DFT results

With r2SCAN, we obtain for LaMg₂Pd (space group #63) a stiffness matrix element C44 of 30.8 GPa, a stiffness matrix element C55 of 44.1 GPa and a stiffness matrix element C66 of 20.4 GPa.
Calculations on RbY(TeO₃)₂ (space group #62) with r2SCAN yield a stiffness matrix element C11 of 39.0 GPa, a stiffness matrix element C12 of 23.0 GPa, a stiffness matrix element C13 of 12.6 GPa, a stiffness matrix element C22 of 125 GPa, a stiffness matrix element C23 of 24.3 GPa and a stiffness matrix element C33 of 23.9 GPa.
Calculations on HgZnSe₂ (space group #31) with r2SCAN+rVV10 yield a stiffness matrix element C44 of 16.1 GPa, a stiffness matrix element C55 of 15.4 GPa and a stiffness matrix element C66 of 17.4 GPa.
With r2SCAN, we obtain for LaMgAuZn (space group #216) a stiffness matrix element C11 of 95.8 GPa, a stiffness matrix element C12 of 52.6 GPa and a stiffness matrix element C44 of 14.3 GPa.
With r2SCAN+rVV10, we obtain for C₁₈H₁₆MnN₅O₄ (space group #2) a stiffness matrix element C44 of 6.5 GPa, a stiffness matrix element C55 of 9.9 GPa, a stiffness matrix element C66 of 11.5 GPa, a stiffness matrix element C14 of -0.7 GPa, a stiffness matrix element C15 of 0.1 GPa and a stiffness matrix element C16 of 3.5 GPa.
Calculations on C₆H₁₀EuN₃O₁₁P₂ (space group #15) with r2SCAN+rVV10 yield a stiffness matrix element C46 of -0.8 GPa.
Calculations on Pd₄SnSi₃ (space group #6) with r2SCAN yield a stiffness matrix element C46 of 0.6 GPa.
Calculations on monoclinic double perovskite Sr₂YNbO₆ with r2SCAN yield a stiffness matrix element C46 of 6.3 GPa.
With r2SCAN, we obtain for Mg₂CoH₅ (space group #129) a stiffness matrix element C11 of 162 GPa, a stiffness matrix element C12 of 39.8 GPa, a stiffness matrix element C13 of 30.3 GPa, a stiffness matrix element C33 of 164 GPa, a stiffness matrix element C44 of 55.0 GPa and a stiffness matrix element C66 of 63.2 GPa.
Calculations on BaCaTe2 (space group C2/m) with r2SCAN+rVV10 yield a stiffness matrix element C11 of 57.1 GPa, a stiffness matrix element C12 of 29.2 GPa, a stiffness matrix element C13 of 20.9 GPa, a stiffness matrix element C22 of 62.3 GPa, a stiffness matrix element C23 of 15.7 GPa and a stiffness matrix element C33 of 68.9 GPa.
With r2SCAN, we obtain for Sc₅Ru₄Ge (space group #123) a stiffness matrix element C11 of 244 GPa, a stiffness matrix element C12 of 86.7 GPa, a stiffness matrix element C13 of 91.1 GPa, a stiffness matrix element C33 of 215 GPa, a stiffness matrix element C44 of 52.9 GPa and a stiffness matrix element C66 of 51.7 GPa.
With r2SCAN, we obtain for Ba₆Mg₁₁F₃₄ (space group #2) a stiffness matrix element C24 of 7.5 GPa, a stiffness matrix element C25 of 4.2 GPa, a stiffness matrix element C26 of 9.4 GPa, a stiffness matrix element C34 of 1.1 GPa, a stiffness matrix element C35 of 12.6 GPa and a stiffness matrix element C36 of 2.0 GPa.
Calculations on LiSrAl₃N₄ (space group #2) with r2SCAN yield a stiffness matrix element C24 of 11.4 GPa, a stiffness matrix element C25 of -0.3 GPa, a stiffness matrix element C26 of 2.9 GPa, a stiffness matrix element C34 of 10.4 GPa, a stiffness matrix element C35 of -3.1 GPa and a stiffness matrix element C36 of 3.2 GPa.
Calculations on NaLiTe (space group Pnma) with r2SCAN+rVV10 yield a stiffness matrix element C44 of 21.1 GPa, a stiffness matrix element C55 of 17.7 GPa and a stiffness matrix element C66 of 15.9 GPa.
Calculations on C15H10ClNO (space group P-1) with r2SCAN+rVV10 yield a stiffness matrix element C44 of 7.0 GPa, a stiffness matrix element C55 of 6.9 GPa, a stiffness matrix element C66 of 6.7 GPa, a stiffness matrix element C14 of 0.9 GPa, a stiffness matrix element C15 of 0.9 GPa and a stiffness matrix element C16 of -0.4 GPa.
With r2SCAN, we obtain for CaLa₂PdO₆ (space group #14) a stiffness matrix element C44 of 62.9 GPa, a stiffness matrix element C55 of 48.8 GPa, a stiffness matrix element C66 of 89.1 GPa, a stiffness matrix element C15 of -3.0 GPa, a stiffness matrix element C25 of 7.4 GPa and a stiffness matrix element C35 of -10.4 GPa.